Relaxed structures from a DFT study of the reaction HCOOH* → CHOH* + O* on Mo(321) precovered with 7.2 Cl per nm²

They can include metastable forms and reference structures, such as a clean host or a free molecule. Learned potentials proposed many of the starting structures, and made any amorphous part.

A slab (Cl8Mo66), relaxed in rev-vdW-DF2 with the first 30 atoms held:
74
Lattice="9.9571 0 0 -1.9914 11.1768 0 0 0 25" pbc="T T F"
Mo 0 0 6
Mo 7.966 1.863 6
Mo 5.974 3.726 6
Mo 3.983 5.588 6
Mo 1.991 7.451 6
Mo 0 9.314 6
Mo 2.987 0.532 6.841
Mo 0.996 2.395 6.841
Mo 8.961 4.258 6.841
Mo 6.97 6.121 6.841
Mo 4.978 7.983 6.841
Mo 2.987 9.846 6.841
Mo 5.974 1.065 7.683
Mo 3.983 2.927 7.683
Mo 1.991 4.79 7.683
Mo 0 6.653 7.683
Mo 7.966 8.516 7.683
Mo 5.974 10.379 7.683
Mo 8.961 1.597 8.525
Mo 6.97 3.46 8.525
Mo 4.978 5.322 8.525
Mo 2.987 7.185 8.525
Mo 0.996 9.048 8.525
Mo -0.996 10.911 8.525
Mo 3.983 0.266 9.366
Mo 1.991 2.129 9.366
Mo 0 3.992 9.366
Mo 7.966 5.854 9.366
Mo 5.974 7.717 9.366
Mo 3.983 9.58 9.366
Mo 6.984 0.816 10.219
Mo 5.003 2.675 10.238
Mo 3.014 4.518 10.205
Mo 1.02 6.385 10.212
Mo -0.976 8.263 10.194
Mo 6.978 10.121 10.216
Mo 2.04 8.766 11.041
Mo 0.04 10.628 11.039
Mo 0.029 1.325 11.086
Mo 7.997 3.165 11.118
Mo 6.007 5.031 11.078
Mo 4.036 6.882 11.06
Mo -0.968 5.587 11.815
Mo 4.985 0.011 11.865
Mo 3.014 1.873 11.879
Mo 1.002 3.732 11.921
Mo 6.986 7.435 11.91
Mo 4.987 9.335 11.864
Mo 2.024 6.126 12.696
Mo 0.019 7.934 12.736
Mo 7.996 9.749 12.716
Mo 7.988 0.419 12.793
Mo 6.002 2.292 12.822
Mo 3.959 4.2 12.82
Mo 1 1.026 13.447
Mo 0.986 10.414 13.435
Mo 6.984 4.809 13.545
Mo 4.987 6.836 13.505
Mo 2.99 8.524 13.453
Mo 8.982 3.019 13.576
Mo 3.802 1.512 14.306
Mo -0.001 5.393 14.267
Mo 8.066 7.165 14.26
Mo 3.953 10.818 14.298
Mo 2.013 3.463 14.356
Mo 5.914 9.008 14.427
Cl 9.112 1.047 15.104
Cl 4.959 5.011 15.099
Cl 5.919 1.826 15.521
Cl 8.219 4.222 15.751
Cl 1.577 5.2 16.111
Cl 7.498 8.323 16.265
Cl 2.669 2.128 16.376
Cl 4.583 9.736 16.393
